Q: What does HSEsol give for Ge2BiSbTe2Se3 in Cm (remark: doubtful: it includes the strain energy of another functional's geometry)?
A: The energy of mixing from Ge2BiSbTe5 and Ge2BiSbSe5 in the Cm structure is 10.16 meV/atom.